SiH(OCH<sub>3</sub>) insertion step at the H<sub>3</sub>Si–SiH<sub>3</sub> bond
functional: CCSD(T) at the basis limit
insertion barrier: 42.42 kJ/mol
reaction energy: -161.80 kJ/mol
singlet-triplet gap of the attacker: 174.54 kJ/mol